Calculated properties

MACE-MPA-0 (machine-learned potential) predicts that CsTlCd$_2$Sb$_2$ (space group P$\bar{3}$m1) has a bulk elastic modulus of 20 GPa. PBEsol predicts that MoAg7 (space group I4/mmm) (remark: not the ground state) has a bulk elastic modulus of 119 GPa. PET-OMAD-S (machine-learned potential) gives MgCdZnHgTe$_4$ (space group Pmm2) a bulk elastic modulus of 41 GPa. SevenNet-l3i5 (machine-learned potential) gives V$_3$GeSi$_5$ (space group I4mm) a bulk elastic modulus of 187 GPa. r²SCAN gives CsRbMgH4 (space group Cmcm) a bulk elastic modulus of 18 GPa. PBEsol gives Nb$_2$V$_3$Mo (space group R$\bar{3}$m) a bulk elastic modulus of 211 GPa. SevenNet-0+D3(BJ) (machine-learned potential) predicts that NaAlTe2 (space group P-3m1) has a bulk elastic modulus of 47 GPa. HSEsol predicts that Sc$_2$OsNi (space group P4/mmm) has a bulk elastic modulus of 148 GPa. MACE-MPA-0 (machine-learned potential) predicts that CrNb2CN2 (space group P-3m1) has a bulk elastic modulus of 245 GPa. MACE-MPA-0 (machine-learned potential) predicts that CsNaOsO4 (space group I-4) has a bulk elastic modulus of 17 GPa. PET-OMat-S (machine-learned potential) gives Zr$_2$Co$_4$MgZn (space group Amm2) a bulk elastic modulus of 136 GPa. SevenNet-l3i5 (machine-learned potential) predicts that LuCo$_2$As$_2$ (space group I4/mmm) has a bulk elastic modulus of 133 GPa. PBEsol predicts that HfTiAsB (space group P6$_3$mc) has a bulk elastic modulus of 155 GPa. MACE-MPA-0 (machine-learned potential) gives NaBaZnBi (space group F$\bar{4}$3m) a bulk elastic modulus of 22 GPa. PET-OMAD-S (machine-learned potential) gives Zr4NbN4 (space group I4/m) a bulk elastic modulus of 210 GPa. PET-OMAD-S (machine-learned potential) predicts that YScPt2 (space group P4/mmm) has a bulk elastic modulus of 123 GPa. PBEsol predicts that Pb$_2$IrBiO$_6$ (space group R$\bar{3}$) has a bulk elastic modulus of 118 GPa. PET-MAD-S 1.6 (machine-learned potential) predicts that TaHfW$_4$ (space group C2/m) has a bulk elastic modulus of 189 GPa. PET-OMat-S (machine-learned potential) predicts that VHfS$_4$ (space group I$\bar{4}$) has a bulk elastic modulus of 8 GPa. LDA gives InGaBi2 (space group P-4m2) a bulk elastic modulus of 43 GPa. PET-OMat-S+D3(BJ) (machine-learned potential) predicts that Mg2HgCdSe4 (space group P3) has a bulk elastic modulus of 49 GPa. MACE-MPA-0 (machine-learned potential) predicts that GaAl2C (space group P63/mmc) has a bulk elastic modulus of 85 GPa. LDA predicts that Mn$_2$FeSn$_3$ (space group Cmmm) has a bulk elastic modulus of 139 GPa. PBEsol predicts that CaSiSeO$_6$ (space group P312) has a bulk elastic modulus of 134 GPa. PET-OMAD-S (machine-learned potential) predicts that RbBeP (space group P6$_3$/mmc) has a bulk elastic modulus of 42 GPa. MACE-MPA-0 (machine-learned potential) gives WMn$_4$ (space group I4/m) (remark: doubtful: it relaxed to a cell whose proportions differ from the given one's by over 8%) a bulk elastic modulus of 137 GPa. vdW-DF predicts that SrAu$_2$ (space group P6/mmm) has a bulk elastic modulus of 51 GPa. PBEsol gives GaAl$_2$As$_3$ (space group P3m1) a bulk elastic modulus of 72 GPa. PET-OMat-S (machine-learned potential) gives Pt$_2$Ni$_3$CoAl$_6$ (space group Amm2) a bulk elastic modulus of 168 GPa. PBEsol predicts that CrTa$_4$NbC$_6$ (space group P2/m) has a bulk elastic modulus of 315 GPa. r²SCAN gives AlYCu$_2$ (space group Fm$\bar{3}$m) a bulk elastic modulus of 101 GPa. PBEsol predicts that Zr4Pd5In (space group P4/mmm) has a bulk elastic modulus of 135 GPa.